Calculated properties

When a free-standing (-111) film of 5 cation layers cut from monoclinic (P21/c) Hf0.5Zr0.5O2 (Hf and Zr in alternate planes, with 1 × (O replaced by 2 F) on each face per 44 Å² cell) is calculated with r2SCAN+rVV10 (remark: not checked against measurements), the mean bond length of oxygen with 4 cation neighbours on the face of higher vacuum level E_vac is 2.18 Å and the avg. O Bader charge (bound to 4 cations, higher-E_vac face) is -1.34 e. We ran r2SCAN+rVV10 on free-standing HfO2(111) (cubic P-43m parent phase, thickness of 5 cation layers) (after replacement of 2 O with 2 NH per 44 Å² on each of the two surfaces) (remark: not checked against measurements; the film left that phase as it relaxed, and what it became depends on the search; sensitive to the arrangement of H) and found that its mean M–(μ_4-O) bond distance on the face with the lower vacuum energy level is 2.17 Å and its ⟨q_Bader⟩ of O bound to 4 cations at the lower-E_vac surface is -1.34 e. We ran r2SCAN+rVV10 on a free-standing rock-salt (Fm-3m) ZnO(110) slab with 5 cation layers (clean slab) (remark: not checked against measurements) and found that its ⟨dM–O⟩ for surface μ_4-O is 2.08 Å and its average Bader charge of surface O_4c is -1.23 e. We ran r2SCAN+rVV10 on a free-standing (210) film of 14 cation layers cut from rock salt (Fm-3m) MgO (bare) (remark: not checked against measurements) and found that its ⟨dM–O⟩ for surface μ_4-O is 2.06 Å, its average Bader charge of surface O_4c is -1.66 e, its ⟨dM–O⟩ for surface μ_5-O is 2.04 Å and its average Bader charge of surface O_5c is -1.66 e. We ran r2SCAN+rVV10 on a Pca2_1 ZrO2 (111) slab in vacuum (10 cation layers) (polarized along c, with F⁻ adsorbates on the positive surface and fluorine substituted for oxygen on the negative, each at a coverage of 1 per 46 Å²) (remark: not checked against measurements) and found that its average bond length of 4-fold coordinated O at the positive polar surface is 2.20 Å and its avg. Bader charge of O (CN = 4, +P surface) is -1.35 e.